First-principles data

According to r2SCAN meta-GGA, monoclinic LiSr2Be(B2O5)(BO3) (P2_1/c) has a conduction-band effective mass of 0.57 m₀.
According to r2SCAN meta-GGA, Li6Ge2O7 (P21/c) has a conduction-band effective mass of 0.57 m₀.
At the r²SCAN+rVV10 level, Cs2ReI4Cl2 (C2/m) shows a conduction-band effective mass of 6.40 m₀.
According to r²SCAN+rVV10, tetragonal Cs4GeSe4 (P4_2/nmc) has a conduction-band effective mass of 0.98 m₀.
At the r²SCAN+rVV10 level, Rb2HfBr4F2 (C2/m) shows a conduction-band effective mass of 2.00 m₀.
At the r²SCAN+U+rVV10 level, triclinic Tl3MoBr2Cl6 (P-1) shows a conduction-band effective mass of 1.70 m₀.
According to r²SCAN+rVV10, triclinic C20H28Ag2N4O10S2 (P-1) has a conduction-band effective mass of 2.80 m₀.
According to r²SCAN+U, tetragonal SrMg30MnO32 (P4/mmm) has a conduction-band effective mass of 0.37 m₀.
According to r²SCAN+rVV10, monoclinic TlTaOCl4 (C2) has a conduction-band effective mass of 1.00 m₀.
At the r²SCAN+rVV10 level, trigonal LiAgPuBr6 (P-31c) shows a conduction-band effective mass of 10.00 m₀.
According to r2SCAN meta-GGA, monoclinic RbB3N2H12 (P2_1/c) has a conduction-band effective mass of 2.00 m₀.
According to r²SCAN+rVV10, MgHfCl6 (P-31c) has a conduction-band effective mass of 7.30 m₀.
According to r²SCAN+rVV10, tetragonal Rb2TlTaS4 (I-4) has a conduction-band effective mass of 1.20 m₀.
At the r2SCAN meta-GGA level, triclinic Eu2GeRuO8 (P1) shows a conduction-band effective mass of 39.00 m₀.
According to r²SCAN+rVV10, orthorhombic Ba(OH)2·H2O (Pmc2_1) has a conduction-band effective mass of 0.52 m₀.
According to r2SCAN meta-GGA, olivine iron thiogermanate has a conduction-band effective mass of 1.10 m₀.